formula; space group; case; method; remark; defect formation enthalpy ΔHf [eV]
Zn4Mg6Sr; P-6m2, No. 187; Mg_i^{×}, 33-atom supercell, elemental reference states; PET-OMAD-S (machine-learned potential); -; 1.46
CuKF3; Pm-3m, No. 221; H_i^{×}, 40-atom supercell, elemental reference states; r2SCAN+D4; -; 2.72
ZnLi4N2; R-3m, No. 166; O_i^{×}, 28-atom supercell, elemental reference states; PBEsol+D3(BJ); doubtful: it includes the strain energy of another functional's geometry; -1.16
Mg2ZrRh; P4mm; neutral Mg vacancy (13-fold site), 32-atom cell, from the pure elements; GGA-PBEsol; -; 1.78
Zn15Cu; P-6m2, No. 187; O_i^{×}, Zn-rich environment, 48 atoms per supercell; GGA-PBEsol; -; -1.39
Sn2MnSbO8; Cmmm, No. 65; V_Sn^{×}, 24-atom supercell, elemental reference states; HSE; doubtful: it includes the strain energy of another functional's geometry; 11.23
MnFrBr3; P63/mmc, No. 194; Mn_i^{×}, 30-atom supercell, elemental reference states; r2SCAN+rVV10; not the ground state; 3.41
ordered In0.75Ga0.25Te; Pmmm, No. 47; V_Te^{×} (site 3 of 3), 32-atom supercell, elemental reference states; r²SCAN; doubtful: it includes the strain energy of another functional's geometry; 1.43
BaPbSn2O6; Pmm2; neutral O vacancy (site 4 of 4), 40-atom cell, from the pure elements; HSE; doubtful: it includes the strain energy of another functional's geometry; 4.31
Mg2HfGa5; P-1; neutral Ga interstitial, 32-atom cell, from the pure elements; OFR2; doubtful: it includes the strain energy of another functional's geometry; 1.09
SnAu2Sb2; R-3m, No. 166; V_Sn^{×}, 35-atom supercell, elemental reference states; HSE; doubtful: it includes the strain energy of another functional's geometry; 1.10
AuPd8; I4/mmm, No. 139; Au_Pd^{×} (next to 2 Au and 10 Pd), Au-rich environment, 27 atoms per supercell; MACE-MPA-0 (machine-learned potential); -; -0.11
Mo3TaSe7Te; Cm, No. 8; V_Se^{×} (site 3 of 7), 24-atom supercell, elemental reference states; mBEEF; doubtful: it includes the strain energy of another functional's geometry; 2.65
In2BaSb; P4mm, No. 99; V_In^{×}, 32-atom supercell, elemental reference states; GGA-PBEsol; -; 0.56
Cu2ScSi; Cmcm, No. 63; Si_Cu^{×}, 32-atom supercell, elemental reference states; r2SCAN+rVV10; -; -0.21
Nb2HfSr3O9; P4/mmm, No. 123; V_Nb^{×}, 30-atom supercell, elemental reference states; rMS-RPBEl; doubtful: it includes the strain energy of another functional's geometry; 5.03